Calculated properties

| compound | space group | case | functional | cubic forces at classical thermal displacements percent of harmonic | four phonon percent of heat carrying phonons scattering | tunnelling percent of conductivity |
|---|---|---|---|---|---|---|
| ZnTi(BO3)2 | P2_1/c, #14 | at 300 K | DFT (r2SCAN) | 13 | 13 | 16 |
| LiBaAs | P-6m2, #187 | at 600 K | r2SCAN+rVV10 | 26 | 23 | 3 |
| BaGdFe2O5 | Pmma | at 300 K | r2SCAN+U | 17 | 8 | 16 |
| TiPd4Al5 | P4/mmm, #123 | at 600 K | DFT (r2SCAN) | 29 | 32 | 13 |